Computed values

Compound & Space group & Case & Theory & Remark & Result \\
\hline
cotunnite-type calcium hydride & - & Fe dopant on a Ca site & HSE06 & further charges may be stable & transition level ε(+2/+4) measured from the VBM 0.91 eV; transition level ε(+2/+4) measured down from the CBM 3.14 eV; transition level ε(+1/+2) measured from the VBM 1.62 eV; transition level ε(+1/+2) measured down from the CBM 2.43 eV; transition level ε(0/+1) measured from the VBM 2.13 eV; transition level ε(0/+1) measured down from the CBM 1.93 eV \\
SO3 & P21/c & (001) surface, ending in O over O and SO, from the bulk band edges & r²SCAN+rVV10 & - & ionisation energy 9.7 eV \\
Al$_2$MoO$_6$ & P4$_2$/mnm, tetragonal & O vacancy, site 8j at 0.3 0.3 0.33 & r²SCAN with HSE06 band edges & further charges may be stable & emission linewidth at 300 K for hole capture by the +1 charge state 0.68 eV \\
calcium orthogermanate & Pnma, orthorhombic & H interstitial defect & r²SCAN with HSE06 band edges & - & number of unpaired electrons in the +1 charge state 0.00; number of unpaired electrons in the 0 charge state 1; number of unpaired electrons in the -1 charge state 0.00 \\